Computed values

1. Ba$_3$TaTi$_2$O$_9$ (space group P4/mmm): LDA (remark: doubtful) electronic density of states near the Fermi level (within about 0.4 eV) 0.195 states/eV per atom
2. Ti$_5$MoN$_6$ (space group C2/m), under uniaxial strain of -1.2% in the [001] direction: r²SCAN electronic density of states near the Fermi level (within about 0.4 eV) 0.427 states/eV per atom, energy difference ΔE with respect to the unstrained lattice 1.965 meV per atom, stress along the uniaxial loading direction (positive for tension) -5.122 GPa
3. Y$_2$CuGa$_8$ (space group P4/mmm): r²SCAN+SOC electronic density of states near the Fermi level (within about 0.4 eV) 0.349 states/eV per atom
4. V$_8$N$_5$ (space group Cmmm), with the lattice vectors of Nb$_8$N$_5$: optB86b-vdW electronic density of states near the Fermi level (within about 0.4 eV) 0.948 states/eV per atom
5. Au9InSnSb (space group P4mm): GGA-PBE electronic density of states near the Fermi level (within about 0.4 eV) 0.339 states/eV per atom
6. HfNb5C3Ge3 (space group P3m1): GGA-PBE electronic density of states near the Fermi level (within about 0.4 eV) 0.712 states/eV per atom
7. Nb$_6$SiC$_2$N$_3$ (space group Amm2), under uniaxial strain of -0.8% in the [001] direction: GGA-PBE electronic density of states near the Fermi level (within about 0.4 eV) 0.526 states/eV per atom, energy difference ΔE with respect to the unstrained lattice 0.770 meV per atom, stress along the uniaxial loading direction (positive for tension) -2.089 GPa
8. Ta$_3$Nb$_4$N$_7$ (space group I4/mmm), biaxially strained by -3% in the (001) plane: optB88-vdW electronic density of states near the Fermi level (within about 0.4 eV) 0.443 states/eV per atom
9. WHfV$_2$O$_8$ (space group Cmmm), with the lattice vectors of WTiV$_2$O$_8$: LDA (remark: doubtful) electronic density of states near the Fermi level (within about 0.4 eV) 0.548 states/eV per atom, spin polarization near the Fermi level 26.27 %
10. RhIr$_3$O$_8$ (space group Cmmm), biaxially strained by -1% in the (001) plane: vdW-DF electronic density of states near the Fermi level (within about 0.4 eV) 0.515 states/eV per atom, energy difference ΔE with respect to the unstrained lattice 2.935 meV per atom, average in-plane stress (σ$_{xx}$ + σ$_{yy}$)/2 (tensile > 0) -4.341 GPa
11. SbB$_2$N$_3$ (space group P6$_3$/mmc): GGA-PBEsol electronic density of states near the Fermi level (within about 0.4 eV) 0.398 states/eV per atom
12. ZrV$_2$H$_4$ (space group I4$_1$/a): MS2 electronic density of states near the Fermi level (within about 0.4 eV) 0.466 states/eV per atom
13. LuFe$_6$Ge$_3$Si$_3$ (space group P$\bar{6}$m2): LDA (VWN) electronic density of states near the Fermi level (within about 0.4 eV) 0.865 states/eV per atom, spin polarization near the Fermi level -45.93 %, largest local spin magnetic moment μ$_{spin}$ 1.104 μB
14. Sn$_4$GeSi$_7$ (space group Cm), under uniaxial strain of -2% in the [010] direction: LDA electronic density of states near the Fermi level (within about 0.4 eV) 0.138 states/eV per atom, energy difference ΔE with respect to the unstrained lattice 2.737 meV per atom, stress along the uniaxial loading direction (positive for tension) -1.712 GPa
15. InAs (space group Cmcm): GGA-PBEsol electronic density of states near the Fermi level (within about 0.4 eV) 0.387 states/eV per atom, energy per atom referenced to the P4/mmm structure -207.5 meV per atom
16. MnPBr (space group Pca2$_1$), FM state: r²SCAN electronic density of states near the Fermi level (within about 0.4 eV) 0.289 states/eV per atom, spin polarization near the Fermi level 59.71 %, largest local spin magnetic moment μ$_{spin}$ 3.409 μB
17. Sn2SSe3 (space group P-3m1), on the lattice of W2SSe3: GGA-PBE (remark: doubtful) electronic density of states near the Fermi level (within about 0.4 eV) 0.606 states/eV per atom
18. Ti$_5$V$_3$Si$_8$ (space group Cmmm), under uniaxial strain of +3% in the [001] direction: r²SCAN electronic density of states near the Fermi level (within about 0.4 eV) 0.657 states/eV per atom
19. TaNbC2 (space group Fd-3m): LDA electronic density of states near the Fermi level (within about 0.4 eV) 0.331 states/eV per atom, configurational energy (P4/mmm ordering taken as zero) -0.949 meV per atom
20. HfTa$_2$C$_3$ (space group C2/m), under uniaxial strain of -1.5% in the [010] direction: GGA-PBEsol electronic density of states near the Fermi level (within about 0.4 eV) 0.274 states/eV per atom
21. Fe3Co2Ni7 (space group Amm2), -1% uniaxial strain along [001]: GGA-PBEsol electronic density of states near the Fermi level (within about 0.4 eV) 0.822 states/eV per atom, spin polarization near the Fermi level -49.91 %, largest local spin magnetic moment μ$_{spin}$ 2.745 μB, energy difference ΔE with respect to the unstrained lattice 1.078 meV per atom, stress along the uniaxial loading direction (positive for tension) -2.956 GPa
22. ZrNb5C6 (space group C2/m): GGA-PBE electronic density of states near the Fermi level (within about 0.4 eV) 0.356 states/eV per atom
23. CoPdNi$_2$Si$_8$ (space group Cm), pressurized to 1.5 GPa: GGA-PBEsol electronic density of states near the Fermi level (within about 0.4 eV) 0.216 states/eV per atom
24. TaNbW2 (space group C2/m), C2/m order with 67% unlike pairs: SCAN electronic density of states near the Fermi level (within about 0.4 eV) 0.668 states/eV per atom
25. W$_2$S$_3$Se (space group P3m1): rev-vdW-DF2 (remark: doubtful) electronic density of states near the Fermi level (within about 0.4 eV) 0.376 states/eV per atom
26. Y$_2$CoAl$_8$ (space group P4/mmm): GGA-PBEsol electronic density of states near the Fermi level (within about 0.4 eV) 0.318 states/eV per atom
27. CaMg$_4$Y (space group P$\bar{6}$m2), biaxially strained by +0.8% in the (0001) plane: GGA-PBEsol electronic density of states near the Fermi level (within about 0.4 eV) 0.841 states/eV per atom, energy difference ΔE with respect to the unstrained lattice 0.750 meV per atom, average in-plane stress (σ$_{xx}$ + σ$_{yy}$)/2 (tensile > 0) 0.605 GPa
28. Sc$_5$Si$_3$ (space group P6$_3$/mcm), with the lattice vectors of Sc$_5$Ge$_3$: LDA (VWN) electronic density of states near the Fermi level (within about 0.4 eV) 0.751 states/eV per atom
29. MgCo2 (space group P63/mmc), no spin: WC electronic density of states near the Fermi level (within about 0.4 eV) 1.329 states/eV per atom
30. Sn$_2$WCrS$_8$ (space group Pmm2): LDA (remark: doubtful: the cells may differ in a second way, such as a distortion that only some of them made, so their differences needn't come from the stated change) electronic density of states near the Fermi level (within about 0.4 eV) 0.371 states/eV per atom
31. HfTi$_2$Ta$_3$N$_6$ (space group Pmm2), under uniaxial strain of -1.5% in the [001] direction: AM05 electronic density of states near the Fermi level (within about 0.4 eV) 0.415 states/eV per atom
32. TiIr$_2$NbO$_8$ (space group Imm2): LDA (remark: doubtful) electronic density of states near the Fermi level (within about 0.4 eV) 0.314 states/eV per atom